| crystal | symmetry | case | theory | remark | highest Γ-point phonon frequency [cm^-1] |
|---|---|---|---|---|---|
| ZrRuNiSi₂ | I4̄m2 | - | SevenNet-0 (machine-learned potential) | without LO-TO splitting | 475 |
| Ba2SeH2 | P-3m1 | at 2 GPa | DFT (PBEsol) | without LO-TO splitting | 778 |
| Sc₂HfPt₂ | P3̄m1 | - | PET-MAD-S 1.6 (machine-learned potential) | without LO-TO splitting | 246 |
| HfNbTa₂Ge₂ | Cmcm | - | r2SCAN meta-GGA | without LO-TO splitting | 268 |
| MoNb6In | Pm-3 | - | DFT (PBEsol) | without LO-TO splitting | 266 |
| YZn₂Al | Amm2 | - | PET-OMat-S (machine-learned potential) | without LO-TO splitting | 348 |
| Mg₂YIr₂ | I4/mmm | keeping the Mg₂YFe₂ lattice | HSE06 hybrid DFT | without LO-TO splitting | 307 |
| ScGa₂ | Cmcm | - | r2SCAN meta-GGA | without LO-TO splitting | 275 |
| ScBiSb₂Se₂Te₄ | Pm | +1.5% (010) biaxial strain, out-of-plane dimension fixed | r2SCAN+D3(BJ) | without LO-TO splitting | 230 |
| AuRhS₂ | R3̄m | - | DFT (PBEsol) | without LO-TO splitting | 443 |
| InAl3P3Sb | P3m1 | - | PET-OMat-S (machine-learned potential) | without LO-TO splitting | 421 |
| CaAlNi₄ | F4̄3m | keeping the CaMgNi₄ lattice | HSEsol | without LO-TO splitting | 310 |